DFT results

Crystal; Case; Functional; Remark; Result
Ru(0001) coating on SiO₂(100) (rutile type); -; r²SCAN+rVV10 with HSE06 band edges; -; electron injection barrier 2.58 eV
P63/mmc AuSn(10-11) on I4/mmm Ba2HfS4(001); -; r²SCAN+rVV10 with HSE06 band edges; this method failed a lab check: a barrier's change between two metals on one substrate; "electron injection barrier -0.10 eV; hole injection barrier 1.72 eV"
Li on GaSb(110); -; r²SCAN with HSE06 band edges; "this method failed a lab check: a barrier's change between two contacts on one III–V crystal; this method failed a lab check: a barrier's change between two nitrides or other such compounds on Si or Ge"; "electron injection barrier -0.09 eV; hole injection barrier 0.62 eV"
Sb in place of Ge at the interface of NiGe(010) on Ge(001); 1.55×10¹⁴ per cm²; HSE; "a lone dopant may differ; an idealized interface; the same calculation in r2SCAN failed its lab check"; "Schottky barrier height for electrons, φ_Bn 0.47 eV; SBH for holes 0.28 eV"
Ti3Pt5 on 3C-SiC(110); -; r²SCAN with HSE06 band edges; this method failed its lab check; "electron injection barrier 0.62 eV; hole injection barrier 1.60 eV"
CdTe(110) with a Ru₂Si overlayer; -; r²SCAN with HSE06 band edges; "this method failed a lab check: a barrier's change between two contacts on one III–V crystal; this method failed a lab check: a barrier's change between two nitrides or other such compounds on Si or Ge"; "electron injection barrier 0.38 eV; hole injection barrier 0.86 eV"
tetragonal Zr₃Si(100)/tetragonal MgGeP₂(100) interface; -; r²SCAN+rVV10 with HSE06 band edges; this method failed a lab check: a barrier's change between two metals on one substrate; "electron injection barrier 1.18 eV; hole injection barrier 0.91 eV"
Ir(001) coating on ZrO₂(101) (tetragonal zirconia type); -; r²SCAN+rVV10 with HSE06 band edges; -; electron injection barrier 2.35 eV